Within PBEsol, Mg4TiSnO8 (space group F-43m) is found to have a formation enthalpy of -2.67 eV atom⁻¹.
Fe2Ir3B (space group P4332) was studied in PBE, where its largest local magnetic moment (spin contribution) equals 2.910 μ_B.
Within SevenNet-0 (machine-learned potential), Mg₄NSbBr₂ (space group I-4m2) (remark: without LO-TO splitting) is found to have a top zone-centre optical mode of 655 cm^-1.
Within vdW-DF2, beta-zinc pyrophosphate is found to have a calculated band-gap energy of 3.46 eV.